Computed values

ScTeI (space group No. 156)
functional: r2SCAN+D3(BJ)
volume: 33.3 Å³ per atom

TaB2 (space group P-3m1), Y substituting for Ta, 1 in 18
functional: r2SCAN+SOC
substitution energy: -0.23 eV

Hf3Nb3TiC7 (space group Cm), neutral C vacancy (site 4 of 7), 42-atom cell, from the pure elements
functional: r2SCAN+SOC
remark: doubtful: it includes the strain energy of another functional's geometry
formation energy: 0.91 eV

AuAsTe (space group No. 29)
functional: PBE0-1/3+SOC
calculated widest gap near the Fermi level: 1.311 eV
calculated gap between filled and empty levels: 1.311 eV

Mg₂YCu₉ (space group No. 166)
functional: r2SCAN
formation energy: -0.17 eV per atom

ordered Ga₀.₄Al₀.₆Sb (space group No. 8)
functional: MS2
remark: doubtful: it includes the strain energy of another functional's geometry
formation energy: -0.18 eV per atom

LaBiPbSnO6 (space group R3)
functional: r2SCAN
density: 8.186 g/cm³
mean distance to the nearest neighbour: 2.181 Å
lattice constant a: 6.110 Å
mean distance from La to its 6 nearest neighbours: 2.473 Å
mean distance from Bi to its 6 nearest neighbours: 2.406 Å

Rb₂PdO₂ (space group No. 71), (010) slab, 9.2 Å film
functional: MS0
electron affinity: 2.19 eV

V7Pt (space group I4/mmm)
functional: MACE-MPA-0 (machine-learned potential)
shear modulus (Hill average): 62.54 GPa
Young's modulus (Hill average): 170.8 GPa
elastic constant C11: 290.7 GPa
elastic constant C12: 181.2 GPa
elastic constant C13: 168.8 GPa
elastic constant C33: 292.6 GPa

MoPt2Ag (space group P4/mmm)
functional: r2SCAN
volume: 15.7 Å³ per atom

PtPdV₆Si₂Ge₂ (space group No. 6)
functional: r2SCAN
density of states within about 0.4 eV of the Fermi level: 0.684 states/eV per atom
energy of mixing from PtPdV6Si4 and PtPdV6Ge4 in the Pm structure: -0.777 meV/atom

In5PAs4 (space group Imm2), (100) surface, 6.4 Å film
functional: PBEsol
ionization potential: 4.97 eV

tetragonal zircon bismuth vanadate (space group No. 141), bismuth-site cobalt (Co(Bi)), 1 in 8
functional: r2SCAN+rVV10
net spin moment of the cell: 4 μB
largest spin moment on one atom: 3.010 μB

VPt₁₂Au₃ (space group No. 123), neutral interstitial oxygen atom (Oᵢ), 32-atom cell
functional: r2SCAN
largest shift of a host atom: 0.380 Å

hexagonal cadmium telluride, neutral interstitial hydrogen atom (Hᵢ), 36-atom cell
functional: r2SCAN
largest shift of a host atom: 0.569 Å

Ba3Ru2ZnO9 (space group P-3m1), neutral O vacancy (next to 2 Ru), 30-atom cell, from the pure elements
functional: MACE-MPA-0 (machine-learned potential)
formation energy: 3.01 eV

Sc₂Zn₃Si (space group No. 69), neutral vacant scandium site (Va(Sc)) (next to 2 Sc, 2 Si and 10 Zn), 36-atom cell
functional: r2SCAN+D3(BJ)-ATM
density of states within about 0.4 eV of the Fermi level: 0.493 states/eV per atom

MgNi₂O₄ (space group No. 63)
functional: PBEsol
density of states within about 0.4 eV of the Fermi level: 0.461 states/eV per atom
spin polarisation near the Fermi level: -2.99 %
largest spin moment on one atom: 0.675 μB

HfRhNi₂ (space group No. 123), rhodium-site iridium (Ir(Rh)), 1 in 8
functional: PBEsol+DMFT
largest lasting moment of a d shell in the paramagnet: 0.160 μB
largest instantaneous moment of a d shell: 1.185 μB

Ni₄AuAgIn₆ (space group No. 10)
functional: PBEsol
density of states within about 0.4 eV of the Fermi level: 0.460 states/eV per atom

Sr2RhPt3Si4 (space group P-4m2), neutral Pt vacancy (4-fold site), 30-atom cell, from the pure elements
functional: BEEF-vdW
remark: doubtful: it includes the strain energy of another functional's geometry
formation energy: 2.62 eV

Sc₄Co₃Zn (space group No. 123), zinc-site aluminum (Al(Zn)), 1 in 4
functional: PBEsol+DMFT
largest lasting moment of a d shell in the paramagnet: 0.304 μB
largest instantaneous moment of a d shell: 1.458 μB

Sn₂In₃AuS₈ (space group No. 160), neutral vacant sulfur site (Va(S)) (next to 3 In and 1 Sn), 28-atom cell
functional: r2SCAN+D3(BJ)
density of states within about 0.4 eV of the Fermi level: 0.096 states/eV per atom

Ca₃CrN₃ (space group No. 63), (001) slab, 7.5 Å film
functional: PBEsol
net magnetic moment: 0.14 μB per atom

RuPt (space group P4/nmm), (110) surface, 7.6 Å film
functional: PBEsol
work function: 5.37 eV

mullite-type Bi₂Al₄O₉, aluminum-site silver (Ag(Al)) (4-fold site), 1 in 8
functional: DD-r2SCANH
calculated widest gap near the Fermi level: 2.627 eV
calculated gap between filled and empty levels: 2.183 eV

Hf₃Cu₄Si₂ (space group No. 189), (101̄0) slab, 21.6 Å film
functional: PBEsol
density of states within about 0.2 eV of the Fermi level: 0.442 states/eV per atom

Zn2SnSiAs4 (space group I-42m), (100) surface, 11.4 Å film
functional: HSE06
calculated smallest direct gap: 1.099 eV

Bi4STe4Se (space group Cm)
functional: r2SCAN+D3(BJ)
volume: 32.5 Å³ per atom

TiCu₂Al (space group No. 225), copper-site rhenium (Re(Cu)), 25% Re
functional: PBEsol
density of states within about 0.4 eV of the Fermi level: 0.541 states/eV per atom

HfRuGe (space group Cc)
functional: r2SCAN+SOC
density of states within about 0.4 eV of the Fermi level: 0.347 states/eV per atom

ZrPd6Bi (space group P4/mmm)
functional: r2SCAN
density of states within about 0.4 eV of the Fermi level: 0.410 states/eV per atom